{"formula": "bare (110) face of tungsten", "case": "MoF6 adsorbed on a full inhibitor layer of butanal (bound by butanal → C4H7O* + ½ H2; 4.0 per nm²), 1.48 nm² cell", "xc": "transition-state theory on rev-vdW-DF2//r2SCAN+rVV10", "remark": "not checked against measurements; the adsorbed precursor is ionized, so this holds only at about one per cell; with estimated vibrations", "kB T² d ln k_des/dT for molecular desorption at 400 °C [eV]": 0.75, "log10 of the first-order rate constant for molecular desorption in s⁻¹ at 250 °C": 8.1, "log10 of the first-order rate constant for molecular desorption in s⁻¹ at 400 °C": 9.7, "log10 of the first-order rate constant for molecular desorption in s⁻¹ at 550 °C": 10.7}
{"formula": "amorphous Al2O3 at 7.2 OH·nm⁻² bearing the O-Ru(EtCp)* species left when Ru(EtCp)(dmpd) reacts with O-H* and loses its dmpd ligand as Hdmpd", "case": "reaction Ru(EtCp)* + H2 → RuH* + EtCpH, 1.11 nm² cell", "xc": "HSE06-D3(BJ)//r2SCAN+rVV10", "remark": "not checked against measurements; from a constrained structure, not a true saddle; one patch of a glass that a learned potential made; the reference surface relaxed to a lower form; the slab has a lower form", "transition-state level, with the zero of energy at the separated reactants [eV]": 0.65}
{"formula": "bare (111) face of platinum", "case": "reaction C5H7O2* + H2 → Hacac + H* at a full inhibitor layer of acetylacetone (enol) (bound by Hacac → C5H7O2* + ½ H2; 2.4 per nm²), 1.67 nm² cell, gas at 10 Pa", "xc": "transition-state theory on r2SCAN+rVV10", "remark": "this method missed its lab check on layers' densities and losses", "activation energy from the local Arrhenius slope for gaseous product desorption at 250 °C [eV]": 1.08, "base-10 logarithm of the Arrhenius A factor for release of the gaseous product from the surface, in s⁻¹, at 250 °C": 18.2, "log10 k in s⁻¹ for the product desorption step at 250 °C": 7.8}
{"formula": "β-Si3N4(0001) with 6.0 OH and 6.0 NH per nm², carrying the product of O-H* + Mo(NMe2)4 → O-Mo(NMe2)3* + HNMe2", "case": "reaction Mo(NMe2)3* + H2 → MoH(NMe2)2* + HNMe2, 1.50 nm² cell, gas at 10 Pa", "xc": "transition-state theory on ωB97M-V//r2SCAN+rVV10", "remark": "not checked against measurements; the precursor's own reaction is doubtful; the slab has a lower form", "log10(k_rev/s⁻¹) at 250 °C": 5.2, "log10 of the probability of reaction per gas-surface collision at 250 °C": -14.0}
{"formula": "amorphous HfO2 film surface with an areal OH density of 6.7/nm²", "case": "reaction O-H* + HfCp(OMe)3 → O-Hf(OMe)3* + CpH (HfCp(OMe)3 = (cyclopentadienyl)trimethoxohafnium) at a full inhibitor layer of aniline (bound by aniline + OH* → C6H6N* + H2O; 4.2 per nm²), 1.19 nm² cell, gas at 10 Pa", "xc": "transition-state theory on optB88-vdW//r2SCAN+rVV10", "remark": "not checked against measurements; from a constrained structure, not a true saddle; one patch of a glass that a learned potential made; the final products' energy is unknown; with estimated vibrations", "log10(net TOF / s⁻¹) at 150 °C, without competing reactions": -38.7, "log10(net TOF / s⁻¹) at 250 °C, without competing reactions": -32.7, "log10(net TOF / s⁻¹) at 350 °C, without competing reactions": -28.6}
{"formula": "native cobalt oxide, modelled as wurtzite CoO(0001) with 5.7 bridging OH/nm²", "case": "reaction Ru(tmm)(CO)3 → C7H5O3Ru* + H* (by C-H scission, and then H2O leaves to the gas; Ru(tmm)(CO)3 = tricarbonyl(trimethylenemethane)ruthenium) at a full inhibitor layer of (dimethylamino)trimethylsilane (bound by SiMe3(NMe2) + H* → SiC3H9* + C2H7N; 2.8 per nm²), less one molecule per cell,, 1.40 nm² cell", "xc": "HSE06-D3(BJ)//r2SCAN+rVV10", "remark": "not checked against measurements", "transition-state level, with the zero of energy at the separated reactants [eV]": 0.49, "reaction barrier from the adsorbed state [eV]": 1.35, "ΔETS, inhibited minus uninhibited surface, each at its best site [eV]": 0.23, "reaction energy from the separated reactants to the adsorbed products [eV]": 0.06, "overall reaction energy, separated reactants to separated products [eV]": 0.94}
{"formula": "amorphous SiO2 film surface with an areal OH density of 4.1/nm²", "case": "reaction O-H* + MoCl5 → O-MoCl4* + HCl at a full inhibitor layer of (dimethylamino)dimethyl(3,3,3-trifluoropropyl)silane (bound by SiMe2(C2H4CF3)(NMe2) + H* → SiC5H10F3* + C2H7N; 2.1 per nm²), less one molecule per cell,, 1.45 nm² cell, gas at 10 Pa", "xc": "transition-state theory on rev-vdW-DF2//r2SCAN+rVV10", "remark": "not checked against measurements; one patch of a glass that a learned potential made; the slab has a lower form; with estimated vibrations", "Arrhenius activation energy of the reaction from the adsorbed state at 400 °C [eV]": 0.80, "lg(k/s⁻¹) for the reaction starting from the adsorbed state, 400 °C": 7.2, "log10(k_rev/s⁻¹) at 400 °C": 8.5, "log10 of the probability of reaction per gas-surface collision at 400 °C": -5.3}
{"formula": "Mo(C6H6)* on a-TiO2 (4.1 OH/nm², formed via Mo(C6H6)2 → Mo(C6H6)* + C6H6)", "case": "reaction Mo(C6H6)* + H2 → MoH(C6H6)* + H* (with that H on an atom that held the fragment), 1.46 nm² cell", "xc": "optB88-vdW//r2SCAN+rVV10", "remark": "not checked against measurements; one patch of a glass that a learned potential made; the precursor's own reaction is doubtful; the reference surface relaxed to a lower form", "reaction energy from the separated reactants to the adsorbed products [eV]": 0.53}
{"formula": "Si0.5Ge0.5(100)-(2×1), with one H on each dimer atom", "case": "reaction Si-H* + MoCl5 → Si-MoCl4* + HCl, 1.22 nm² cell, gas at 10 Pa", "xc": "transition-state theory on r2SCAN+rVV10", "remark": "this method missed its lab check on sticking probabilities; one random arrangement of the alloy; with estimated vibrations", "log10 of the frequency factor for reaction of the adsorbed molecule in s⁻¹ at 250 °C": 12.5, "lg(k/s⁻¹) for the reaction starting from the adsorbed state, 250 °C": 5.9}
{"formula": "disordered RuO2 layer on Ru(0001), with 3.8 OH per nm² (a model of ruthenium's native oxide)", "case": "reaction Ru(chd)(CO)3 → Ru(CO)3* + chd* (Ru(chd)(CO)3 = tricarbonyl(1,3-cyclohexadiene)ruthenium), 1.57 nm² cell", "xc": "rev-vdW-DF2//r2SCAN+rVV10", "remark": "not checked against measurements; its electronic state is in doubt; one patch of a glass that a learned potential made", "reaction energy from the separated reactants to the adsorbed products [eV]": -0.48}
{"formula": "bare (0001) face of ruthenium", "case": "reaction Ru(EtCp)2 → C14H17Ru* + H* (by C-H scission; Ru(EtCp)2 = bis(ethylcyclopentadienyl)ruthenium) at a full inhibitor layer of phenylphosphonic acid (bound by PhPO3H2 → PC6H6O3* + ½ H2; 1.9 per nm²), 1.57 nm² cell", "xc": "optB88-vdW//r2SCAN+rVV10", "remark": "not checked against measurements", "transition-state level, with the zero of energy at the separated reactants [eV]": 0.87, "reaction barrier from the adsorbed state [eV]": 2.12, "ΔETS, inhibited minus uninhibited surface, each at its best site [eV]": 2.55, "reaction energy from the separated reactants to the adsorbed products [eV]": 0.56}
{"formula": "amorphous WO3 with 4.1 OH/nm² (model of the native oxide on W)", "case": "H2O adsorbed on a full inhibitor layer of trimethoxy(propyl)silane (bound by Si(nPr)(OMe)3 + H* → SiC5H13O2* + CH4O; 2.0 per nm²), 1.46 nm² cell", "xc": "transition-state theory on ωB97M-V//r2SCAN+rVV10", "remark": "r2SCAN+rVV10 missed its lab check on layers' densities and losses; one patch of a glass that a learned potential made", "kB T² d ln k_des/dT for molecular desorption at 250 °C [eV]": 0.20, "log10 of the first-order rate constant for molecular desorption in s⁻¹ at 150 °C": 12.4, "log10 of the first-order rate constant for molecular desorption in s⁻¹ at 250 °C": 12.9}
{"formula": "clean TiN(100) surface", "case": "H2 adsorbed on a full inhibitor layer of hexafluoroacetylacetone (enol) (bound by Hhfac → C5HO2F6* + ½ H2; 2.8 per nm²), 1.78 nm² cell, gas at 10 Pa", "xc": "transition-state theory on rev-vdW-DF2//r2SCAN+rVV10", "remark": "r2SCAN+rVV10 missed its lab check on layers' densities and losses", "log10(equilibrium coverage) of the molecularly adsorbed species at 250 °C, as a fraction of sites and with reactions neglected": -8.8}
{"formula": "Ru(0001) covered by a disordered RuO2 film with 3.8 OH per nm², modelling ruthenium's native oxide, compared with amorphous SiO2 at 4.1 OH per nm²", "case": "initial uptake of pentakis(dimethylamido)tantalum with no inhibitor, precursor at 10 Pa", "xc": "transition-state theory on rev-vdW-DF2//r2SCAN+rVV10 (no better than guessing on published processes)", "remark": "this method missed its lab check on sticking probabilities; first steps on ideal surfaces, not a film's selectivity; one patch of a glass that a learned potential made; the slab has a lower form; this approach missed its lab check on selectivity; uptake on oxidised Ru may be too high", "orders of magnitude in uptake-rate ratio, oxidized Ru over SiO2, at 150 °C": 0.0, "orders of magnitude in uptake-rate ratio, oxidized Ru over SiO2, at 250 °C": 0.0, "orders of magnitude in uptake-rate ratio, oxidized Ru over SiO2, at 350 °C": 0.0}
{"formula": "bare (111) face of copper", "case": "bis(ethylcyclopentadienyl)ruthenium adsorbed on a full inhibitor layer of butylphosphonic acid (bound by BuPO3H2 → PC4H10O3* + ½ H2; 5.4 per nm²), less one molecule per cell,, 1.48 nm² cell, gas at 10 Pa", "xc": "transition-state theory on r2SCAN+rVV10", "remark": "not checked against measurements; the reference layer relaxed to a lower form; with estimated vibrations", "log10(equilibrium coverage) of the molecularly adsorbed species at 250 °C, as a fraction of sites and with reactions neglected": -9.6}
{"formula": "bare Co(0001) versus amorphous SiO2 with 4.1 OH per nm²", "case": "initial uptake of dicarbonyl(cyclopentadienyl)cobalt with no inhibitor, precursor at 10 Pa", "xc": "transition-state theory on rev-vdW-DF2//r2SCAN+rVV10 (no better than guessing on published processes)", "remark": "this method missed its lab check on sticking probabilities; first steps on ideal surfaces, not a film's selectivity; one patch of a glass that a learned potential made; the slab has a lower form; this approach missed its lab check on selectivity; uptake on Co(0001) may be too high; uptake on SiO2 may be too low", "log10 of the ratio of the uptake rate on Co(0001) to that on SiO2 at 150 °C": 18.4, "log10 of the ratio of the uptake rate on Co(0001) to that on SiO2 at 250 °C": 15.8, "log10 of the ratio of the uptake rate on Co(0001) to that on SiO2 at 350 °C": 13.9}
{"formula": "hydroxylated rutile SnO2(110), with 4.7 terminal OH and 4.7 bridging OH per nm²", "case": "RuO4 adsorbed, 1.29 nm² cell, gas at 10 Pa", "xc": "transition-state theory on HSE06-D3(BJ)//r2SCAN+rVV10", "remark": "not checked against measurements; sensitive to the slab's thickness", "log10(equilibrium coverage) of the molecularly adsorbed species at 250 °C, as a fraction of sites and with reactions neglected": -7.1}
{"formula": "bare C54-TiSi2(001)", "case": "reaction C6H9* + H2 → hexyne + H* at a full inhibitor layer of 3-hexyne (bound by hexyne → C6H9* + H*; 2.6 per nm²), 1.57 nm² cell, gas at 10 Pa", "xc": "transition-state theory on rev-vdW-DF2//r2SCAN+rVV10", "remark": "r2SCAN+rVV10 missed its lab check on layers' densities and losses; other bonds change too; the slab has a lower form", "log10(k_rev/s⁻¹) at 250 °C": 5.9, "activation energy from the local Arrhenius slope for gaseous product desorption at 250 °C [eV]": 1.92, "log10 k in s⁻¹ for the product desorption step at 250 °C": 1.6}
{"formula": "adsorbate-free (111) surface of CoSi2 whose outermost trilayer is Si-Co-Si", "case": "reaction aniline → NHPh* + H* (by N-H scission), 1.10 nm² cell", "xc": "r2SCAN+rVV10", "dTS(N–H) of the bond cleaved in the reaction [Å]": 1.44, "lower bound on ν_imag of the transition state [cm^-1]": 1228}
{"formula": "Ge(100)-(2×1):H with one H per dimer atom", "case": "reaction Ge-H* + RuO4 → Ge-(RuO4·H)*, 1.28 nm² cell, gas at 10 Pa", "xc": "transition-state theory on r2SCAN+rVV10", "remark": "this method missed its lab check on sticking probabilities; a lower path may exist; an electron probably moves on adsorption; the path was followed in a higher electronic state", "log10(net TOF / s⁻¹) at 150 °C, without competing reactions": 4.3, "log10(net TOF / s⁻¹) at 250 °C, without competing reactions": 4.2, "log10(net TOF / s⁻¹) at 350 °C, without competing reactions": 4.0, "log10(net TOF / s⁻¹) at 450 °C, without competing reactions": 3.7}
{"formula": "hydroxylated monoclinic ZrO2(-111), with 4.5 bridging OH per nm², carrying the product of O-H* + Ru(EtCp)(dmpd) → O-Ru(EtCp)* + Hdmpd", "case": "reaction Ru(EtCp)* + H2 → RuH* + EtCpH, 1.33 nm² cell, gas at 10 Pa", "xc": "transition-state theory on optB88-vdW//r2SCAN+rVV10", "remark": "not checked against measurements; a barrierless path may exist; from a constrained structure, not a true saddle; includes a rearrangement of the surface; with estimated vibrations", "lg(k/s⁻¹) for the reaction starting from the adsorbed state, 250 °C": 9.5}
{"formula": "bare β-Mo2N(001)", "case": "reaction HfCl4 → HfCl3* + Cl*, 1.44 nm² cell", "xc": "RPBE//r2SCAN+rVV10", "remark": "not checked against measurements; its electronic state is in doubt; r2SCAN+rVV10's magnetism here may be an artefact; the product is barely a minimum; the slab has a lower form", "reaction energy from the separated reactants to the adsorbed products [eV]": -0.61}
{"formula": "bare (110) face of molybdenum", "case": "reaction CoCp2 → Co(C5H5)* + C5H5* (CoCp2 = bis(cyclopentadienyl)cobalt), 1.12 nm² cell", "xc": "optB88-vdW//r2SCAN+rVV10", "remark": "not checked against measurements", "reaction energy from the separated reactants to the adsorbed products [eV]": -4.77}
{"formula": "Si(100)-(2×1), with one NH2 and one H on each dimer, and every NH2 on the same side of the row", "case": "reaction N-H* + HfCl4 → N-HfCl3* + HCl at a full inhibitor layer of butanethiol (bound by BuSH + NH2* → C4H9S* + NH3; 3.4 per nm²), less one molecule per cell,, 1.18 nm² cell, gas at 10 Pa", "xc": "transition-state theory on HSE06-D3(BJ)//r2SCAN+rVV10", "remark": "not checked against measurements; with estimated vibrations", "activation energy from the local Arrhenius slope for gaseous product desorption at 250 °C [eV]": 0.26, "log10 k in s⁻¹ for the product desorption step at 250 °C": 12.0}
{"formula": "Cu2O(100) with 5.6 bridging OH per nm² (a model of copper's native oxide), carrying the product of O-H* + Ru(dmpd)2 → O-Ru(dmpd)* + Hdmpd", "case": "reaction Ru(dmpd)* + H2 → RuH* + Hdmpd, 1.43 nm² cell, gas at 10 Pa", "xc": "transition-state theory on r2SCAN+rVV10", "remark": "not checked against measurements; a bond of the adsorbed molecule is much longer than in the gas; a spin crossing wasn't calculated; the precursor's own reaction is doubtful; the product can fall back, so it assumes a further step that takes 1 s; the reference surface relaxed to a lower form", "log10(net TOF / s⁻¹) at 150 °C, without competing reactions": -7.9, "log10(net TOF / s⁻¹) at 250 °C, without competing reactions": -8.4, "log10(net TOF / s⁻¹) at 350 °C, without competing reactions": -8.4, "log10(net TOF / s⁻¹) at 450 °C, without competing reactions": -6.0}
{"formula": "bare (111) face of iridium", "case": "reaction HfCl4 → HfCl3* + Cl* at a full inhibitor layer of (dimethylamino)trimethylsilane (bound by SiMe3(NMe2) → SiC5H14N* + ½ H2; 1.9 per nm²), less one molecule per cell,, 1.59 nm² cell", "xc": "r2SCAN+rVV10", "remark": "not checked against measurements", "transition-state level, with the zero of energy at the separated reactants [eV]": -2.08, "reaction barrier from the adsorbed state [eV]": 0.49, "ΔETS, inhibited minus uninhibited surface, each at its best site [eV]": -0.30, "reaction energy from the separated reactants to the adsorbed products [eV]": -2.26}